Relaxed structures from a DFT study of the etch step (*Ge)2GeF2 + Br(g) → (*Ge)GeBrF2 + *Ge• (Br• breaking the Ge-Ge back bond; once the site has reacted with 1 F2) on Ge(100)-(2×1), with one F on each dimer atom

They can include metastable forms and reference structures, such as a clean host or a free molecule. Learned potentials proposed many of the starting structures, and made any amorphous part.

A slab (BrF10Ge56H16), relaxed in r2SCAN+rVV10 with the first 32 atoms held:
83
Lattice="11.3135 0 0 0 11.3135 0 0 0 25" pbc="T T F"
H 3.677 0.849 6.007
H 9.331 0.846 6
H 4.808 1.98 6.007
H 10.467 1.982 6
H 0.846 3.674 6
H 6.505 3.677 6.007
H 1.982 4.811 6
H 7.637 4.808 6.007
H 3.674 6.503 6
H 9.334 6.505 6.007
H 4.811 7.639 6
H 10.465 7.637 6.007
H 0.849 9.334 6.007
H 6.503 9.331 6
H 1.98 10.465 6.007
H 7.639 10.467 6
Ge 2.828 0 6.937
Ge 8.485 0 6.937
Ge 0 2.828 6.937
Ge 5.657 2.828 6.937
Ge 2.828 5.657 6.937
Ge 8.485 5.657 6.937
Ge 0 8.485 6.937
Ge 5.657 8.485 6.937
Ge 1.414 1.414 8.352
Ge 7.071 1.414 8.352
Ge 4.243 4.243 8.352
Ge 9.899 4.243 8.352
Ge 1.414 7.071 8.352
Ge 7.071 7.071 8.352
Ge 4.243 9.899 8.352
Ge 9.899 9.899 8.352
Ge 11.31 5.641 9.747
Ge 11.292 0.022 9.767
Ge 2.824 2.835 9.76
Ge 8.501 2.817 9.774
Ge 5.645 5.676 9.767
Ge 2.854 8.466 9.763
Ge 8.473 8.487 9.763
Ge 5.669 11.301 9.751
Ge 4.266 1.42 11.123
Ge 7.081 4.266 11.131
Ge 9.891 7.049 11.128
Ge 1.419 9.903 11.094
Ge 1.383 4.224 11.181
Ge 4.261 7.076 11.248
Ge 7.083 9.915 11.2
Ge 9.9 1.417 11.253
Ge 2.831 0 12.484
Ge 5.679 2.853 12.52
Ge 11.288 8.498 12.478
Ge 2.767 5.652 12.611
Ge 8.47 5.665 12.574
Ge 0.009 2.841 12.693
Ge 5.688 8.534 12.692
Ge 8.478 11.275 12.695
Ge 4.15 4.15 13.924
Ge 1.424 1.313 14.002
Ge 7.004 1.429 14.023
Ge 1.387 7.161 13.966
Ge 9.871 9.739 14.026
Ge 4.189 9.961 14.025
Ge 9.899 4.332 14.058
Ge 7.191 7.14 14.084
Ge 5.701 5.517 15.189
Ge 5.118 0.524 15.282
F 9.929 1.403 15.252
Ge 3.299 2.273 15.271
Ge 8.656 2.656 15.33
Ge 10.948 6.152 15.314
Ge 2.301 9.019 15.251
Ge 0.446 10.728 15.255
F 6.712 4.183 15.78
Ge 8.938 7.58 15.857
F 4.938 6.168 16.589
F 9 9.124 16.678
F 0.283 5.542 16.801
F 5.563 0.081 16.895
F 2.896 2.78 16.873
F 2.733 8.53 16.855
F 0.23 11.136 16.918
F 8.537 2.758 17.032
Br 8.193 6.301 17.638

A slab (BrF10Ge56H16), relaxed in r2SCAN+rVV10 with the first 32 atoms held:
83
Lattice="11.3135 0 0 0 11.3135 0 0 0 25" pbc="T T F"
H 3.677 0.849 6.007
H 9.331 0.846 6
H 4.808 1.98 6.007
H 10.467 1.982 6
H 0.846 3.674 6
H 6.505 3.677 6.007
H 1.982 4.811 6
H 7.637 4.808 6.007
H 3.674 6.503 6
H 9.334 6.505 6.007
H 4.811 7.639 6
H 10.465 7.637 6.007
H 0.849 9.334 6.007
H 6.503 9.331 6
H 1.98 10.465 6.007
H 7.639 10.467 6
Ge 2.828 0 6.937
Ge 8.485 0 6.937
Ge 0 2.828 6.937
Ge 5.657 2.828 6.937
Ge 2.828 5.657 6.937
Ge 8.485 5.657 6.937
Ge 0 8.485 6.937
Ge 5.657 8.485 6.937
Ge 1.414 1.414 8.352
Ge 7.071 1.414 8.352
Ge 4.243 4.243 8.352
Ge 9.899 4.243 8.352
Ge 1.414 7.071 8.352
Ge 7.071 7.071 8.352
Ge 4.243 9.899 8.352
Ge 9.899 9.899 8.352
Ge 5.665 -0.001 9.776
Ge 11.297 0.011 9.765
Ge 2.829 2.841 9.758
Ge 8.509 2.799 9.754
Ge 0.008 5.643 9.752
Ge 5.628 5.683 9.765
Ge 2.842 8.469 9.762
Ge 8.472 8.49 9.758
Ge 7.11 4.273 11.077
Ge 9.903 7.072 11.116
Ge 1.415 9.899 11.113
Ge 9.895 1.401 11.24
Ge 4.262 1.458 11.161
Ge 1.414 4.234 11.19
Ge 4.239 7.087 11.248
Ge 7.055 9.868 11.211
Ge 2.828 0.007 12.499
Ge 5.754 2.891 12.531
Ge 8.451 5.677 12.515
Ge 11.31 8.479 12.508
Ge 0.022 2.832 12.654
Ge 2.778 5.662 12.659
Ge 5.697 8.442 12.723
Ge 8.464 11.261 12.661
Ge 1.401 1.321 14.016
Ge 7.003 1.394 14.004
Ge 4.233 4.178 13.973
Ge 9.907 4.337 13.952
Ge 9.897 9.8 14.024
Ge 4.182 9.916 13.999
Ge 7 6.856 14.094
Ge 1.352 7.114 14.055
Ge 5.107 0.48 15.249
Ge 3.313 2.247 15.221
Ge 8.605 2.741 15.226
Ge 10.778 6.181 15.298
Ge 8.915 7.883 15.254
Ge 2.298 9.009 15.266
Ge 0.479 10.739 15.28
F 4.568 7.321 15.535
F 9.797 1.568 15.748
Ge 4.487 5.613 15.948
F 2.779 5.608 16.308
F 7.969 3.384 16.696
F 5.568 0.102 16.876
F 3.021 2.743 16.858
F 11.139 5.67 16.91
F 8.558 8.389 16.874
F 2.634 8.703 16.936
F 0.189 11.089 16.946
Br 5.644 5.326 17.851

A slab (BrF10Ge56H16), relaxed in r2SCAN+rVV10 with the first 32 atoms held:
83
Lattice="11.3135 0 0 0 11.3135 0 0 0 25" pbc="T T F"
H 3.677 0.849 6.007
H 9.331 0.846 6
H 4.808 1.98 6.007
H 10.467 1.982 6
H 0.846 3.674 6
H 6.505 3.677 6.007
H 1.982 4.811 6
H 7.637 4.808 6.007
H 3.674 6.503 6
H 9.334 6.505 6.007
H 4.811 7.639 6
H 10.465 7.637 6.007
H 0.849 9.334 6.007
H 6.503 9.331 6
H 1.98 10.465 6.007
H 7.639 10.467 6
Ge 2.828 0 6.937
Ge 8.485 0 6.937
Ge 0 2.828 6.937
Ge 5.657 2.828 6.937
Ge 2.828 5.657 6.937
Ge 8.485 5.657 6.937
Ge 0 8.485 6.937
Ge 5.657 8.485 6.937
Ge 1.414 1.414 8.352
Ge 7.071 1.414 8.352
Ge 4.243 4.243 8.352
Ge 9.899 4.243 8.352
Ge 1.414 7.071 8.352
Ge 7.071 7.071 8.352
Ge 4.243 9.899 8.352
Ge 9.899 9.899 8.352
Ge 11.302 0.017 9.765
Ge 2.823 2.842 9.758
Ge 8.514 2.804 9.754
Ge 0.001 5.648 9.776
Ge 5.631 5.686 9.765
Ge 2.844 8.471 9.762
Ge 8.473 8.484 9.758
Ge 5.671 11.306 9.752
Ge 4.242 1.41 11.116
Ge 7.04 4.203 11.077
Ge 1.414 9.899 11.113
Ge 9.912 1.419 11.24
Ge 1.446 4.258 11.211
Ge 4.227 7.075 11.248
Ge 9.855 7.051 11.161
Ge 7.079 9.9 11.19
Ge 2.835 0.003 12.508
Ge 5.636 2.862 12.515
Ge 8.422 5.559 12.531
Ge 11.306 8.485 12.499
Ge 0.053 2.849 12.66
Ge 2.871 5.616 12.723
Ge 5.651 8.535 12.659
Ge 8.481 11.292 12.654
Ge 1.513 1.416 14.024
Ge 6.976 1.406 13.952
Ge 9.919 4.31 14.004
Ge 1.397 7.131 13.999
Ge 7.136 7.08 13.973
Ge 9.993 9.912 14.016
Ge 4.458 4.314 14.094
Ge 4.199 9.962 14.055
Ge 8.571 2.709 15.226
Ge 10.833 6.207 15.248
Ge 9.067 8 15.221
Ge 5.133 0.535 15.298
Ge 3.431 2.398 15.254
Ge 2.305 9.016 15.265
Ge 0.574 10.835 15.28
F 3.993 6.747 15.534
F 9.744 1.518 15.751
Ge 5.701 6.829 15.949
F 5.706 8.536 16.306
F 7.927 3.348 16.693
F 5.643 0.174 16.91
F 2.925 2.755 16.874
F 11.211 5.746 16.875
F 8.57 8.292 16.858
F 2.611 8.68 16.935
F 0.224 11.124 16.946
Br 5.987 5.674 17.853

A slab (BrF10Ge56H16), relaxed in r2SCAN+rVV10 with the first 32 atoms held:
83
Lattice="11.3135 0 0 0 11.3135 0 0 0 25" pbc="T T F"
H 3.677 0.849 6.007
H 9.331 0.846 6
H 4.808 1.98 6.007
H 10.467 1.982 6
H 0.846 3.674 6
H 6.505 3.677 6.007
H 1.982 4.811 6
H 7.637 4.808 6.007
H 3.674 6.503 6
H 9.334 6.505 6.007
H 4.811 7.639 6
H 10.465 7.637 6.007
H 0.849 9.334 6.007
H 6.503 9.331 6
H 1.98 10.465 6.007
H 7.639 10.467 6
Ge 2.828 0 6.937
Ge 8.485 0 6.937
Ge 0 2.828 6.937
Ge 5.657 2.828 6.937
Ge 2.828 5.657 6.937
Ge 8.485 5.657 6.937
Ge 0 8.485 6.937
Ge 5.657 8.485 6.937
Ge 1.414 1.414 8.352
Ge 7.071 1.414 8.352
Ge 4.243 4.243 8.352
Ge 9.899 4.243 8.352
Ge 1.414 7.071 8.352
Ge 7.071 7.071 8.352
Ge 4.243 9.899 8.352
Ge 9.899 9.899 8.352
Ge 5.663 0.007 9.772
Ge 11.296 0.011 9.764
Ge 2.826 2.846 9.761
Ge 8.505 2.8 9.757
Ge 0.017 5.639 9.756
Ge 5.627 5.68 9.765
Ge 2.841 8.463 9.761
Ge 8.476 8.488 9.757
Ge 7.096 4.265 11.086
Ge 9.912 7.07 11.115
Ge 1.412 9.892 11.107
Ge 9.897 1.406 11.238
Ge 4.261 1.465 11.16
Ge 1.422 4.24 11.21
Ge 7.063 9.881 11.194
Ge 4.233 7.076 11.25
Ge 2.826 0.005 12.478
Ge 8.464 5.662 12.503
Ge 11.312 8.479 12.515
Ge 5.728 2.902 12.555
Ge 0.018 2.839 12.661
Ge 2.789 5.659 12.701
Ge 5.688 8.462 12.685
Ge 8.469 11.265 12.653
Ge 1.414 1.324 13.993
Ge 7.004 1.393 13.993
Ge 9.894 4.333 13.975
Ge 7.029 6.908 14.029
Ge 9.901 9.811 14.024
Ge 4.18 9.916 13.975
Ge 4.239 4.189 14.062
Ge 1.349 7.121 14.077
Ge 5.125 0.455 15.234
Ge 3.318 2.197 15.246
Ge 8.59 2.728 15.247
Ge 10.753 6.195 15.302
Ge 8.904 7.908 15.257
Ge 2.298 9.038 15.258
Ge 0.48 10.763 15.272
F 4.639 7.36 15.512
F 9.804 1.555 15.723
Ge 4.769 5.665 15.971
F 7.954 3.31 16.735
F 5.585 0.056 16.855
F 2.917 2.429 16.916
F 6.231 5.598 16.87
F 11.117 5.694 16.923
F 8.534 8.424 16.868
F 2.666 8.777 16.93
F 0.197 11.102 16.94
Br 3.011 5.506 17.398

A slab (BrF10Ge56H16, net moment 1 μB), relaxed in r2SCAN+rVV10 with the first 32 atoms held:
83
Lattice="11.3135 0 0 0 11.3135 0 0 0 25" pbc="T T F"
H 3.677 0.848 6.007
H 9.331 0.846 6
H 4.808 1.98 6.007
H 10.467 1.982 6
H 0.846 3.674 6
H 6.505 3.677 6.007
H 1.982 4.811 6
H 7.637 4.808 6.007
H 3.674 6.503 6
H 9.334 6.505 6.007
H 4.811 7.639 6
H 10.465 7.637 6.007
H 0.848 9.334 6.007
H 6.503 9.331 6
H 1.98 10.465 6.007
H 7.639 10.467 6
Ge 2.828 0 6.937
Ge 8.485 0 6.937
Ge 0 2.828 6.937
Ge 5.657 2.828 6.937
Ge 2.828 5.657 6.937
Ge 8.485 5.657 6.937
Ge 0 8.485 6.937
Ge 5.657 8.485 6.937
Ge 1.414 1.414 8.352
Ge 7.071 1.414 8.352
Ge 4.243 4.243 8.352
Ge 9.899 4.243 8.352
Ge 1.414 7.071 8.352
Ge 7.071 7.071 8.352
Ge 4.243 9.899 8.352
Ge 9.899 9.899 8.352
Ge 11.294 0.024 9.765
Ge 2.824 2.839 9.758
Ge 8.512 2.813 9.757
Ge 11.303 5.647 9.756
Ge 5.637 5.681 9.763
Ge 2.85 8.475 9.752
Ge 8.476 8.483 9.762
Ge 5.677 11.289 9.755
Ge 4.263 1.411 11.111
Ge 7.071 4.238 11.096
Ge 1.425 9.905 11.095
Ge 1.394 4.236 11.189
Ge 4.232 7.077 11.238
Ge 9.873 7.051 11.152
Ge 7.08 9.884 11.216
Ge 9.9 1.428 11.25
Ge 2.828 0.019 12.486
Ge 5.686 2.842 12.493
Ge 0.022 8.479 12.47
Ge 8.438 5.613 12.558
Ge 2.778 5.659 12.633
Ge 0.022 2.854 12.69
Ge 5.638 8.515 12.687
Ge 8.474 11.302 12.661
Ge 4.255 4.207 13.896
Ge 1.491 1.393 14.031
Ge 6.999 1.426 14.007
Ge 1.383 7.134 14.018
Ge 7.165 7.121 14.035
Ge 10.024 9.909 13.955
Ge 4.188 9.979 14.023
Ge 9.896 4.338 14.051
Ge 3.377 2.376 15.238
Ge 9.084 8.087 15.224
Ge 5.114 0.549 15.276
Ge 8.637 2.67 15.304
Ge 10.811 6.242 15.289
Ge 2.321 9.018 15.25
Ge 0.559 10.815 15.261
F 9.901 1.429 15.395
F 6.373 4.183 15.666
Ge 6.182 5.927 15.941
F 4.46 6.134 16.076
F 8.638 8.672 16.797
F 5.566 0.104 16.889
F 2.938 2.831 16.852
F 11.215 5.807 16.917
F 2.765 8.599 16.873
F 0.198 11.083 16.931
F 8.401 2.956 16.978
Br 7.049 6.187 18.003

A slab (F10Ge56H16), relaxed in r2SCAN+rVV10 with the first 32 atoms held:
82
Lattice="11.3135 0 0 0 11.3135 0 0 0 27.5" pbc="T T F"
H 3.677 0.849 6.007
H 9.331 0.846 6
H 4.808 1.98 6.007
H 10.467 1.982 6
H 0.846 3.674 6
H 6.505 3.677 6.007
H 1.982 4.811 6
H 7.637 4.808 6.007
H 3.674 6.503 6
H 9.334 6.505 6.007
H 4.811 7.639 6
H 10.465 7.637 6.007
H 0.849 9.334 6.007
H 6.503 9.331 6
H 1.98 10.465 6.007
H 7.639 10.467 6
Ge 2.828 0 6.937
Ge 8.485 0 6.937
Ge 0 2.828 6.937
Ge 5.657 2.828 6.937
Ge 2.828 5.657 6.937
Ge 8.485 5.657 6.937
Ge 0 8.485 6.937
Ge 5.657 8.485 6.937
Ge 1.414 1.414 8.352
Ge 7.071 1.414 8.352
Ge 4.243 4.243 8.352
Ge 9.899 4.243 8.352
Ge 1.414 7.071 8.352
Ge 7.071 7.071 8.352
Ge 4.243 9.899 8.352
Ge 9.899 9.899 8.352
Ge 11.292 0.021 9.766
Ge 2.826 2.838 9.758
Ge 8.51 2.804 9.763
Ge 0.006 5.642 9.751
Ge 5.635 5.678 9.759
Ge 2.841 8.473 9.759
Ge 8.476 8.488 9.758
Ge 5.672 11.308 9.751
Ge 4.264 1.423 11.127
Ge 7.072 4.241 11.095
Ge 9.891 7.05 11.127
Ge 1.412 9.902 11.108
Ge 1.401 4.232 11.194
Ge 4.237 7.076 11.235
Ge 7.082 9.913 11.194
Ge 9.898 1.415 11.259
Ge 2.835 0.006 12.485
Ge 5.686 2.856 12.516
Ge 8.457 5.628 12.516
Ge 11.308 8.479 12.485
Ge 2.781 5.652 12.639
Ge 5.661 8.533 12.638
Ge 0.018 2.847 12.683
Ge 8.467 11.296 12.683
Ge 1.463 1.354 14.013
Ge 6.991 1.432 14.03
Ge 4.206 4.169 13.964
Ge 9.882 4.324 14.029
Ge 1.366 7.125 14.012
Ge 7.144 7.108 13.963
Ge 4.189 9.949 14.011
Ge 9.96 9.851 14.014
F 9.916 1.399 15.238
Ge 5.744 5.57 15.197
Ge 2.31 9.005 15.245
Ge 5.112 0.509 15.277
Ge 3.33 2.293 15.268
Ge 8.654 2.661 15.322
Ge 10.805 6.202 15.277
Ge 9.02 7.984 15.267
Ge 0.527 10.787 15.253
F 6.89 4.425 15.907
F 4.994 6.32 16.554
F 5.564 0.076 16.891
F 2.907 2.78 16.875
F 11.238 5.749 16.891
F 8.532 8.405 16.875
F 2.74 8.576 16.865
F 0.205 11.108 16.92
F 8.554 2.76 17.025

A slab (BrF10Ge56H16), relaxed in r2SCAN+rVV10 with the first 32 atoms held:
83
Lattice="11.3135 0 0 0 11.3135 0 0 0 27.5" pbc="T T F"
H 3.677 0.849 6.007
H 9.331 0.846 6
H 4.808 1.98 6.007
H 10.467 1.982 6
H 0.846 3.674 6
H 6.505 3.677 6.007
H 1.982 4.811 6
H 7.637 4.808 6.007
H 3.674 6.503 6
H 9.334 6.505 6.007
H 4.811 7.639 6
H 10.465 7.637 6.007
H 0.849 9.334 6.007
H 6.503 9.331 6
H 1.98 10.465 6.007
H 7.639 10.467 6
Ge 2.828 0 6.937
Ge 8.485 0 6.937
Ge 0 2.828 6.937
Ge 5.657 2.828 6.937
Ge 2.828 5.657 6.937
Ge 8.485 5.657 6.937
Ge 0 8.485 6.937
Ge 5.657 8.485 6.937
Ge 1.414 1.414 8.352
Ge 7.071 1.414 8.352
Ge 4.243 4.243 8.352
Ge 9.899 4.243 8.352
Ge 1.414 7.071 8.352
Ge 7.071 7.071 8.352
Ge 4.243 9.899 8.352
Ge 9.899 9.899 8.352
Ge 11.31 5.641 9.747
Ge 11.292 0.022 9.767
Ge 2.824 2.835 9.76
Ge 8.501 2.817 9.774
Ge 5.645 5.676 9.767
Ge 2.854 8.466 9.763
Ge 8.473 8.487 9.763
Ge 5.669 11.301 9.751
Ge 4.266 1.42 11.123
Ge 7.081 4.266 11.131
Ge 9.891 7.049 11.128
Ge 1.419 9.903 11.094
Ge 1.383 4.224 11.181
Ge 4.261 7.076 11.248
Ge 7.083 9.915 11.2
Ge 9.9 1.417 11.253
Ge 2.831 0 12.484
Ge 5.679 2.853 12.52
Ge 11.288 8.498 12.478
Ge 2.767 5.652 12.611
Ge 8.47 5.665 12.575
Ge 0.009 2.841 12.693
Ge 5.688 8.534 12.692
Ge 8.478 11.275 12.695
Ge 4.15 4.15 13.924
Ge 1.424 1.313 14.002
Ge 7.004 1.429 14.023
Ge 1.387 7.161 13.966
Ge 9.871 9.739 14.026
Ge 4.189 9.961 14.025
Ge 9.899 4.332 14.058
Ge 7.191 7.14 14.084
Ge 5.701 5.517 15.189
Ge 5.118 0.524 15.282
F 9.929 1.403 15.252
Ge 3.299 2.273 15.271
Ge 8.656 2.656 15.33
Ge 10.948 6.152 15.314
Ge 2.301 9.019 15.251
Ge 0.446 10.728 15.255
F 6.712 4.183 15.78
Ge 8.938 7.58 15.858
F 4.938 6.168 16.589
F 9 9.124 16.678
F 0.283 5.542 16.801
F 5.563 0.081 16.895
F 2.896 2.78 16.873
F 2.733 8.53 16.855
F 0.23 11.136 16.918
F 8.537 2.758 17.032
Br 8.193 6.301 17.638

A slab (BrF10Ge56H16), relaxed in r2SCAN+rVV10 with the first 32 atoms held:
83
Lattice="11.3135 0 0 0 11.3135 0 0 0 27.5" pbc="T T F"
H 3.677 0.849 6.007
H 9.331 0.846 6
H 4.808 1.98 6.007
H 10.467 1.982 6
H 0.846 3.674 6
H 6.505 3.677 6.007
H 1.982 4.811 6
H 7.637 4.808 6.007
H 3.674 6.503 6
H 9.334 6.505 6.007
H 4.811 7.639 6
H 10.465 7.637 6.007
H 0.849 9.334 6.007
H 6.503 9.331 6
H 1.98 10.465 6.007
H 7.639 10.467 6
Ge 2.828 0 6.937
Ge 8.485 0 6.937
Ge 0 2.828 6.937
Ge 5.657 2.828 6.937
Ge 2.828 5.657 6.937
Ge 8.485 5.657 6.937
Ge 0 8.485 6.937
Ge 5.657 8.485 6.937
Ge 1.414 1.414 8.352
Ge 7.071 1.414 8.352
Ge 4.243 4.243 8.352
Ge 9.899 4.243 8.352
Ge 1.414 7.071 8.352
Ge 7.071 7.071 8.352
Ge 4.243 9.899 8.352
Ge 9.899 9.899 8.352
Ge 11.302 0.017 9.765
Ge 2.823 2.842 9.758
Ge 8.514 2.804 9.754
Ge 0.001 5.648 9.776
Ge 5.631 5.686 9.765
Ge 2.844 8.471 9.762
Ge 8.473 8.484 9.758
Ge 5.671 11.306 9.752
Ge 4.242 1.41 11.116
Ge 7.04 4.203 11.077
Ge 1.414 9.899 11.113
Ge 9.912 1.419 11.24
Ge 1.446 4.258 11.211
Ge 4.227 7.075 11.248
Ge 9.855 7.051 11.161
Ge 7.079 9.9 11.19
Ge 2.835 0.003 12.508
Ge 5.636 2.862 12.515
Ge 8.422 5.559 12.531
Ge 11.306 8.485 12.499
Ge 0.053 2.849 12.66
Ge 2.871 5.616 12.723
Ge 5.651 8.535 12.659
Ge 8.481 11.292 12.654
Ge 1.513 1.416 14.024
Ge 6.976 1.406 13.952
Ge 9.919 4.31 14.004
Ge 1.397 7.131 13.999
Ge 7.136 7.08 13.973
Ge 9.993 9.912 14.016
Ge 4.458 4.314 14.094
Ge 4.199 9.962 14.055
Ge 8.571 2.709 15.226
Ge 10.833 6.207 15.248
Ge 9.067 8 15.221
Ge 5.133 0.535 15.298
Ge 3.431 2.398 15.254
Ge 2.304 9.016 15.265
Ge 0.574 10.835 15.28
F 3.993 6.747 15.534
F 9.744 1.518 15.751
Ge 5.701 6.829 15.949
F 5.706 8.536 16.306
F 7.926 3.348 16.693
F 5.643 0.174 16.91
F 2.925 2.755 16.874
F 11.211 5.746 16.875
F 8.57 8.292 16.858
F 2.611 8.68 16.935
F 0.224 11.124 16.946
Br 5.987 5.674 17.853

A slab (BrF10Ge56H16), relaxed in r2SCAN+rVV10 with the first 32 atoms held:
83
Lattice="11.3135 0 0 0 11.3135 0 0 0 27.5" pbc="T T F"
H 3.677 0.849 6.007
H 9.331 0.846 6
H 4.808 1.98 6.007
H 10.467 1.982 6
H 0.846 3.674 6
H 6.505 3.677 6.007
H 1.982 4.811 6
H 7.637 4.808 6.007
H 3.674 6.503 6
H 9.334 6.505 6.007
H 4.811 7.639 6
H 10.465 7.637 6.007
H 0.849 9.334 6.007
H 6.503 9.331 6
H 1.98 10.465 6.007
H 7.639 10.467 6
Ge 2.828 0 6.937
Ge 8.485 0 6.937
Ge 0 2.828 6.937
Ge 5.657 2.828 6.937
Ge 2.828 5.657 6.937
Ge 8.485 5.657 6.937
Ge 0 8.485 6.937
Ge 5.657 8.485 6.937
Ge 1.414 1.414 8.352
Ge 7.071 1.414 8.352
Ge 4.243 4.243 8.352
Ge 9.899 4.243 8.352
Ge 1.414 7.071 8.352
Ge 7.071 7.071 8.352
Ge 4.243 9.899 8.352
Ge 9.899 9.899 8.352
Ge 5.663 0.007 9.772
Ge 11.296 0.011 9.764
Ge 2.826 2.846 9.761
Ge 8.505 2.8 9.757
Ge 0.017 5.639 9.756
Ge 5.627 5.68 9.765
Ge 2.841 8.463 9.761
Ge 8.476 8.488 9.757
Ge 7.096 4.265 11.086
Ge 9.912 7.07 11.115
Ge 1.412 9.892 11.107
Ge 9.897 1.406 11.238
Ge 4.261 1.465 11.16
Ge 1.422 4.24 11.21
Ge 7.063 9.881 11.194
Ge 4.233 7.076 11.25
Ge 2.826 0.005 12.478
Ge 8.464 5.663 12.503
Ge 11.312 8.479 12.515
Ge 5.728 2.902 12.555
Ge 0.018 2.839 12.661
Ge 2.789 5.659 12.701
Ge 5.688 8.462 12.685
Ge 8.469 11.265 12.653
Ge 1.414 1.324 13.993
Ge 7.004 1.393 13.993
Ge 9.894 4.333 13.975
Ge 7.029 6.908 14.029
Ge 9.902 9.811 14.024
Ge 4.18 9.916 13.975
Ge 4.239 4.189 14.062
Ge 1.349 7.121 14.077
Ge 5.125 0.455 15.234
Ge 3.318 2.197 15.246
Ge 8.59 2.728 15.247
Ge 10.753 6.195 15.302
Ge 8.904 7.908 15.257
Ge 2.298 9.038 15.258
Ge 0.48 10.763 15.272
F 4.639 7.36 15.512
F 9.804 1.556 15.724
Ge 4.769 5.665 15.971
F 7.954 3.31 16.735
F 5.585 0.056 16.855
F 2.917 2.429 16.916
F 6.231 5.598 16.869
F 11.117 5.694 16.923
F 8.534 8.424 16.868
F 2.666 8.777 16.93
F 0.197 11.103 16.94
Br 3.012 5.506 17.398

A slab (BrF10Ge56H16, net moment 1 μB), relaxed in r2SCAN+rVV10 with the first 32 atoms held:
83
Lattice="11.3135 0 0 0 11.3135 0 0 0 27.5" pbc="T T F"
H 3.677 0.848 6.007
H 9.331 0.846 6
H 4.808 1.98 6.007
H 10.467 1.982 6
H 0.846 3.674 6
H 6.505 3.677 6.007
H 1.982 4.811 6
H 7.637 4.808 6.007
H 3.674 6.503 6
H 9.334 6.505 6.007
H 4.811 7.639 6
H 10.465 7.637 6.007
H 0.848 9.334 6.007
H 6.503 9.331 6
H 1.98 10.465 6.007
H 7.639 10.467 6
Ge 2.828 0 6.937
Ge 8.485 0 6.937
Ge 0 2.828 6.937
Ge 5.657 2.828 6.937
Ge 2.828 5.657 6.937
Ge 8.485 5.657 6.937
Ge 0 8.485 6.937
Ge 5.657 8.485 6.937
Ge 1.414 1.414 8.352
Ge 7.071 1.414 8.352
Ge 4.243 4.243 8.352
Ge 9.899 4.243 8.352
Ge 1.414 7.071 8.352
Ge 7.071 7.071 8.352
Ge 4.243 9.899 8.352
Ge 9.899 9.899 8.352
Ge 11.294 0.024 9.765
Ge 2.824 2.839 9.758
Ge 8.512 2.813 9.757
Ge 11.303 5.647 9.756
Ge 5.637 5.681 9.763
Ge 2.85 8.475 9.752
Ge 8.475 8.483 9.762
Ge 5.677 11.289 9.755
Ge 4.263 1.411 11.111
Ge 7.071 4.239 11.096
Ge 1.425 9.905 11.095
Ge 1.394 4.236 11.189
Ge 4.232 7.077 11.238
Ge 9.873 7.051 11.152
Ge 7.08 9.884 11.216
Ge 9.9 1.428 11.25
Ge 2.828 0.019 12.486
Ge 5.686 2.842 12.493
Ge 0.022 8.479 12.47
Ge 8.438 5.613 12.558
Ge 2.778 5.659 12.633
Ge 0.022 2.854 12.69
Ge 5.638 8.515 12.687
Ge 8.474 11.302 12.661
Ge 4.255 4.207 13.897
Ge 1.492 1.393 14.031
Ge 6.999 1.426 14.007
Ge 1.383 7.134 14.017
Ge 7.165 7.121 14.036
Ge 10.024 9.909 13.955
Ge 4.188 9.979 14.023
Ge 9.896 4.338 14.05
Ge 3.377 2.376 15.238
Ge 9.085 8.087 15.224
Ge 5.114 0.549 15.276
Ge 8.637 2.67 15.304
Ge 10.811 6.242 15.289
Ge 2.321 9.018 15.25
Ge 0.559 10.815 15.261
F 9.901 1.429 15.395
F 6.373 4.183 15.667
Ge 6.182 5.927 15.942
F 4.46 6.135 16.077
F 8.639 8.672 16.797
F 5.566 0.104 16.889
F 2.938 2.831 16.852
F 11.216 5.807 16.917
F 2.764 8.599 16.873
F 0.198 11.083 16.931
F 8.401 2.956 16.978
Br 7.049 6.187 18.003

A slab (BrF10Ge56H16), relaxed in r2SCAN+rVV10 with the first 32 atoms held:
83
Lattice="11.3135 0 0 0 11.3135 0 0 0 27.5" pbc="T T F"
H 3.677 0.849 6.007
H 9.331 0.846 6
H 4.808 1.98 6.007
H 10.467 1.982 6
H 0.846 3.674 6
H 6.505 3.677 6.007
H 1.982 4.811 6
H 7.637 4.808 6.007
H 3.674 6.503 6
H 9.334 6.505 6.007
H 4.811 7.639 6
H 10.465 7.637 6.007
H 0.849 9.334 6.007
H 6.503 9.331 6
H 1.98 10.465 6.007
H 7.639 10.467 6
Ge 2.828 0 6.937
Ge 8.485 0 6.937
Ge 0 2.828 6.937
Ge 5.657 2.828 6.937
Ge 2.828 5.657 6.937
Ge 8.485 5.657 6.937
Ge 0 8.485 6.937
Ge 5.657 8.485 6.937
Ge 1.414 1.414 8.352
Ge 7.071 1.414 8.352
Ge 4.243 4.243 8.352
Ge 9.899 4.243 8.352
Ge 1.414 7.071 8.352
Ge 7.071 7.071 8.352
Ge 4.243 9.899 8.352
Ge 9.899 9.899 8.352
Ge 5.665 -0.001 9.776
Ge 11.297 0.011 9.766
Ge 2.829 2.841 9.759
Ge 8.51 2.799 9.755
Ge 0.008 5.642 9.753
Ge 5.628 5.683 9.765
Ge 2.841 8.47 9.763
Ge 8.472 8.49 9.759
Ge 7.112 4.274 11.078
Ge 9.904 7.073 11.117
Ge 1.414 9.9 11.115
Ge 9.895 1.4 11.241
Ge 4.262 1.458 11.162
Ge 1.414 4.234 11.192
Ge 4.238 7.087 11.247
Ge 7.057 9.869 11.21
Ge 2.828 0.009 12.502
Ge 5.757 2.89 12.532
Ge 8.455 5.675 12.517
Ge 11.31 8.48 12.512
Ge 0.023 2.832 12.657
Ge 2.78 5.663 12.661
Ge 5.693 8.446 12.722
Ge 8.465 11.259 12.665
Ge 1.403 1.324 14.021
Ge 7.005 1.393 14.007
Ge 4.24 4.181 13.973
Ge 9.908 4.335 13.956
Ge 9.9 9.803 14.03
Ge 4.182 9.919 14.003
Ge 7.01 6.87 14.09
Ge 1.353 7.115 14.057
Ge 3.318 2.251 15.224
Ge 8.602 2.744 15.232
Ge 5.109 0.482 15.253
Ge 10.783 6.177 15.302
Ge 8.925 7.883 15.264
Ge 2.3 9.009 15.27
Ge 0.483 10.74 15.287
F 4.57 7.324 15.528
F 9.792 1.576 15.77
Ge 4.489 5.617 15.95
F 2.781 5.612 16.303
F 7.955 3.398 16.691
F 5.569 0.102 16.88
F 3.029 2.751 16.86
F 11.143 5.668 16.915
F 8.567 8.387 16.884
F 2.638 8.699 16.939
F 0.194 11.091 16.953
Br 5.639 5.344 17.859
